{"formula": "monoclinic YScIn2N4", "sg": "P2/m, no. 10", "case": "neutral Y-on-Sc antisite (YSc), pure-element reservoirs, 32-atom supercell", "xc": "hybrid DFT (HSE06)", "remark": "doubtful: it includes the strain energy of another functional's geometry", "formation energy [eV]": 0.20}
{"formula": "orthorhombic SiGe", "sg": "Amm2, no. 38", "case": "neutral Ge self-interstitial (Ge_i), biaxially strained by +1.5% in the (10-10) plane, supercell of 32 atoms, germanium-rich", "xc": "hybrid DFT (HSE06)", "remark": "doubtful: it includes the strain energy of another functional's geometry", "formation energy [eV]": 3.91}
{"formula": "monoclinic Ru6Pt", "sg": "C2/m, no. 12", "case": "neutral Pt vacancy (VPt), 35-atom host supercell, Ru-rich regime", "xc": "DFT (r2SCAN)", "formation energy [eV]": 3.02}
{"formula": "rhombohedral Sc4Ru2NiGa", "sg": "R-3m, no. 166", "case": "neutral Sc-on-Ni antisite (ScNi), pure-element reservoirs, 32-atom supercell", "xc": "PET-OMat-S (machine-learned potential)", "formation energy [eV]": 1.70}
{"formula": "orthorhombic BaPbTi2O6", "sg": "Amm2, no. 38", "case": "neutral Ti vacancy (VTi), pure-element reservoirs, 30-atom supercell", "xc": "BEEF-vdW", "remark": "doubtful: it includes the strain energy of another functional's geometry", "formation energy [eV]": 13.08}
{"formula": "rhombohedral Ti6Ni7", "sg": "R-3m, no. 166", "case": "neutral Ni vacancy (VNi) (6-fold site), 52-atom host supercell, Ti-rich regime", "xc": "DFT-PBEsol", "formation energy [eV]": 1.67}
{"formula": "PtPd9Au2", "sg": "P4/mmm", "case": "neutral Pd vacancy (site 3 of 4), 24-atom cell, from the pure elements", "xc": "DFT-PBEsol", "formation energy [eV]": 1.23}
{"formula": "cubic K4Ta3BiO12", "sg": "Im-3m, no. 229", "case": "neutral O vacancy (VO) (next to 2 Ta), pure-element reservoirs, 40-atom supercell", "xc": "MACE-MPA-0+D3(BJ) (machine-learned potential)", "remark": "doubtful: the cell's symmetry or starting geometry may have kept it from a lower structure", "formation energy [eV]": 2.85}
{"formula": "tetragonal TaIr3Al2", "sg": "P4/mmm, no. 123", "case": "neutral Ir vacancy (VIr) (13-fold site), pure-element reservoirs, 24-atom supercell", "xc": "MS-B86bl", "remark": "doubtful: it includes the strain energy of another functional's geometry", "formation energy [eV]": 2.97}
{"formula": "orthorhombic Ti3Pt2PdZn2Al", "sg": "Amm2, no. 38", "case": "neutral Pt-on-Zn antisite (PtZn), pure-element reservoirs, 27-atom supercell", "xc": "DFT-PBEsol", "formation energy [eV]": -0.73}
{"formula": "monoclinic Pb6S4SeTe", "sg": "Cm, no. 8", "case": "neutral S vacancy (VS) (site 2 of 4), pure-element reservoirs, 36-atom supercell", "xc": "vdW-DF", "remark": "doubtful: it includes the strain energy of another functional's geometry", "formation energy [eV]": 2.09}
{"formula": "trigonal Sr3NbTi2O9", "sg": "P-3m1, no. 164", "case": "neutral Ti-on-Sr antisite (TiSr) (site 2 of 2), pure-element reservoirs, 30-atom supercell", "xc": "DFT (r2SCAN)", "formation energy [eV]": 4.17}
{"formula": "tetragonal LaRhC2", "sg": "P4_1, no. 76", "case": "neutral Rh vacancy (VRh), pure-element reservoirs, 32-atom supercell", "xc": "PET-MAD-S 1.6 (machine-learned potential)", "formation energy [eV]": 1.83}
{"formula": "tetragonal PtCu2Al", "sg": "I-4m2, no. 119", "case": "neutral Cu-on-Pt antisite (CuPt), pure-element reservoirs, 32-atom supercell", "xc": "r2SCAN+SOC", "formation energy [eV]": 1.30}
{"formula": "tetragonal Au2Ag", "sg": "I4/mmm, no. 139", "case": "neutral Ag vacancy (VAg), 27-atom host supercell, Ag-rich regime", "xc": "SevenNet-l3i5 (machine-learned potential)", "formation energy [eV]": 0.71}
{"formula": "tetragonal MoSi", "sg": "P4/nmm, no. 129", "case": "neutral H at an interstitial site (H_i), 32-atom host supercell, Mo-rich regime", "xc": "hybrid DFT (HSE06)", "remark": "doubtful: it includes the strain energy of another functional's geometry", "formation energy [eV]": 0.38}
{"formula": "tetragonal NbRu3Si2", "sg": "P4/mmm, no. 123", "case": "neutral Nb-on-Ru antisite (NbRu) (13-fold site), pure-element reservoirs, 24-atom supercell", "xc": "DFT (r2SCAN)", "formation energy [eV]": 1.49}
{"formula": "triclinic Zr2Ti2Se5Te3", "sg": "P1, no. 1", "case": "neutral Ti vacancy (VTi), pure-element reservoirs, 36-atom supercell", "xc": "r2SCAN+D3(BJ)", "remark": "doubtful: it includes the strain energy of another functional's geometry", "formation energy [eV]": 5.06}
{"formula": "MgRuNiAl", "sg": "F-43m", "case": "neutral Al-on-Ni antisite, 32-atom cell, from the pure elements", "xc": "DFT (r2SCAN)", "formation energy [eV]": 0.13}
{"formula": "SnNb2MoS8", "sg": "P3m1", "case": "neutral S vacancy (site 7 of 8), 36-atom cell, from the pure elements", "xc": "PET-OMat-S (machine-learned potential)", "remark": "doubtful: it includes the strain energy of another functional's geometry", "formation energy [eV]": 2.83}
{"formula": "monoclinic Ge3Sb2SeTe5", "sg": "Cm, no. 8", "case": "neutral Ge vacancy (VGe) (site 1 of 3), pure-element reservoirs, 33-atom supercell", "xc": "rVV10", "formation energy [eV]": 0.62}
{"formula": "monoclinic Ga2Al4N3P3", "sg": "Cm, no. 8", "case": "neutral P-on-Ga antisite (PGa) (4-fold site), pure-element reservoirs, 24-atom supercell", "xc": "hybrid DFT (HSE06)", "remark": "doubtful: it includes the strain energy of another functional's geometry", "formation energy [eV]": 2.34}
{"formula": "monoclinic K2PbHfSe4", "sg": "P2/m, no. 10", "case": "neutral K-on-Pb antisite (KPb), pure-element reservoirs, 32-atom supercell", "xc": "SCAN+rVV10", "remark": "doubtful: it includes the strain energy of another functional's geometry", "formation energy [eV]": -0.54}
{"formula": "SrAsH", "sg": "R3m", "case": "neutral O interstitial, 48-atom cell, from the pure elements", "xc": "DFT-PBEsol", "formation energy [eV]": -2.25}